DFT results

crystal, space group, system, functional, remark, result
CdTe, F-43m, "30° Shockley partial, Burgers vector 1/6⟨112⟩, line along ⟨110⟩, glide plane (111), lowest core structure found, dipole array with cores 22 Å apart", DFT-r2SCAN, the same calculation in HSE06 missed its lab check, "energy of the highest occupied state above the bulk valence band maximum, taken over both cores, for a bulk band gap of 1.17 eV 0.36 eV; energy of the lowest empty state with respect to the top of the bulk valence band, taken over both cores, at a bulk energy gap of 1.17 eV 1.12 eV"
In1 N1, P6_3mc, "perfect basal screw dislocation, Burgers vector 1/3⟨11-20⟩, line along ⟨11-20⟩, core structure: shuffle set, in the middle of a six-membered ring, dipole array with cores 17 Å apart", LAK on r2SCAN geometries, "the same calculation in HSE06 missed its lab check; the cell has little or no gap, so it may not be converged", highest occupied level relative to the bulk VBM (bulk band gap 0.23 eV) 0.10 eV; E_LUMO − E_VBM(bulk) (bulk Eg = 0.23 eV) 0.16 eV
AlN, P63mc, "threading edge (a-type) dislocation, Burgers vector 1/3⟨11-20⟩, line along [0001], glide plane (1-100), core structure: 5/7 ring, dipole array with cores 18 Å apart", DFT-r2SCAN, the same calculation in HSE06 missed its lab check, highest occupied level relative to the bulk VBM (bulk band gap 4.91 eV) 2.70 eV; E_LUMO − E_VBM(bulk) (bulk Eg = 4.91 eV) 4.63 eV
ZnTe, F-43m, "90° Shockley partial, Burgers vector 1/6⟨112⟩, line along ⟨110⟩, glide plane (111), lowest core structure found, dipole array with cores 20 Å apart", HSE06 on r2SCAN geometries, "this method missed its lab check; the cell has little or no gap, so it may not be converged; bands overlap or are partly filled", "energy of the highest occupied state above the bulk valence band maximum, taken over both cores, for a bulk band gap of 2.24 eV 0.83 eV; energy of the lowest empty state with respect to the top of the bulk valence band, taken over both cores, at a bulk energy gap of 2.24 eV 0.83 eV"
Al1 As1, F-43m, "Frank partial of vacancy type, (111) stacking fault bounded by 1/3⟨111⟩ partials running along ⟨110⟩, minimum-energy core found, arrayed dipoles with a core-to-core spacing of 17 Å", HSE06 on r2SCAN geometries, this method missed its lab check, "energy of the highest occupied state above the bulk valence band maximum, taken over both cores, for a bulk band gap of 2.09 eV 0.56 eV; energy of the lowest empty state with respect to the top of the bulk valence band, taken over both cores, at a bulk energy gap of 2.09 eV 1.89 eV"
As1 B1, F-43m, "30° Shockley partial, Burgers vector 1/6⟨112⟩, line along ⟨110⟩, glide plane (111), core structure: shuffle set, without the glide set's core column, dipole array with cores 16 Å apart", DFT-r2SCAN, the same calculation in HSE06 missed its lab check, "energy of the highest occupied state above the bulk valence band maximum, taken over both cores, for a bulk band gap of 1.4 eV 0.25 eV; energy of the lowest empty state with respect to the top of the bulk valence band, taken over both cores, at a bulk energy gap of 1.4 eV 0.44 eV"
C, Fd-3m, "perfect screw dislocation, 1/2⟨110⟩ dislocation, line along ⟨110⟩, most stable core structure found, dipole array with a core–core distance of 10 Å", dielectric-dependent r2SCAN hybrid on r2SCAN geometries, the same calculation in HSE06 missed its lab check, highest occupied level relative to the bulk VBM (bulk band gap 5.59 eV) 0.03 eV; E_LUMO − E_VBM(bulk) (bulk Eg = 5.59 eV) 4.90 eV